[HSE06 (partly with r2SCAN force constants) + T-matrix and Boltzmann transport] 4H-SiC, substitutional Na impurity at the C site, 4H polytype, hexagonal (h) C site, charge +2, 1 unpaired electron, Na relaxed off the site, like an interstitial beside a vacancy, no free-carrier scattering, 1e20 defects/cm³, averaged over directions (remark: the same calculation in r2SCAN missed its lab check on dopants that give free carriers; the defect's scattering is probably a little low; leaves out scattering by the defect's spin or reorientation; may not be converged in the phonon mesh; from a small supercell, whose images affect the defect strongly; rough, as a distortion around the defect is nearly unstable): phononic thermal conductivity k_ph at 200 K = 201 W m-1 K-1, phononic thermal conductivity k_ph at 400 K = 113 W m-1 K-1, phononic thermal conductivity k_ph at 600 K = 84.3 W m-1 K-1